formula  symmetry  system  functional  remark  result
hexagonal tantalum(III) nitride  P-6m2, hexagonal  vacancy-mediated iron diffusion, substitutional on the Ta site, paired with V_Ta  RPBE on r2SCAN geometries  not checked against measurements; activation energies built on it missed their lab check  in-plane migration barrier, (001) plane 2.94 eV; upper bound on the 3D migration barrier 4.10 eV; highest transition-state energy among the impurity hops, referenced to the ground-state impurity–vacancy complex 1.75 eV
amorphous In-Ga-Zn oxide (In:Ga:Zn = 10:1:1)  -  In atom (neighbours O at 2.10, 2.14, 2.14 and 2.21 Å; H at 1.80 Å; nearest metal In at 3.32 Å; 1.8 Å from the defect) at an O vacancy with one H 3.1 Å away (charge -1; as H on metal; the missing O was bonded to 4 In; the metals nearest to the vacant site are In at 1.7 Å, In at 1.9 Å, In at 2.2 Å, In at 3.1 Å and In at 3.7 Å)  r2SCAN  such values missed their lab check, which had only other elements; a learned potential made the glass; it may ionize in a larger cell; metals trap two of the electrons, and in HSE06 such forms are almost never as stable as charge +1  C_Q(¹¹⁵In) -155 MHz; EFG tensor asymmetry 0.77